Task: estimate the DFT (r2SCAN) result for hexagonal lanthanum cobalt gallium silicide La3CoGa3Si2 in P-62m, No. 189.
Answer: electrons per atom (filled shells, La 5d) 2.3, band centre from the Fermi level (filled shells, La 5d) -2.48 eV, electrons per atom (filled shells, La 4f) 0.2, band centre from the Fermi level (filled shells, La 4f) -1.70 eV, electrons per atom (filled shells, Co 3d) 7.8 and band centre from the Fermi level (filled shells, Co 3d) -1.82 eV

Q: What does DFT (r2SCAN) give for hexagonal Ho-Hg compound HoHg3 in P63/mmc, No. 194?
A: The states at the Fermi level is 0.44 per eV per atom.

Task: estimate the r²SCAN+U+rVV10 result for triclinic sodium lithium manganese bromide Na2LiMnBr6 in P1, No. 1.
Answer: hole mass (at 16° from [01−1]) 1.1 m_e, hole mass (at 20° from c) 4.2 m_e and hole mass (at 13° from the normal to the bc plane) 9.3 m_e

Task: estimate the r²SCAN+rVV10 result for monoclinic C10H13ClN2O4S in C2/m, No. 12.
Answer: electrons per atom (filled shells, C 2p) 2.7, band centre from the valence band top (filled shells, C 2p) -5.10 eV, electrons per atom (filled shells, H 1s) 0.6, band centre from the valence band top (filled shells, H 1s) -5.50 eV, electrons per atom (filled shells, O 2p) 4.7 and band centre from the valence band top (filled shells, O 2p) -4.10 eV